DFT results

With r2SCAN+rVV10, we obtain for a surface O atom (bonded to 2 Zn, and to B of the adsorbate; accepting an H bond from O; 1.2 Å below the adsorbate-free surface's top heavy atom) beside intact adsorbed BCl3 on InGaZnO<sub>4</sub> (amorphous, 6.9 surface OH per nm²) (coverage = 0.86/nm2) (remark: one small patch, and a learned potential made the glass; the surface is metastable, as it has a lower form; a bond of the surface opens) a minimum O–Zn bond length of 1.94 angstrom, a longest O–Zn bond length of 2.00 angstrom, a substrate–adsorbate bond distance d(O–B) of 1.37 angstrom and a length of the hydrogen bond accepted from oxygen, measured between H and the acceptor of 2.04 angstrom.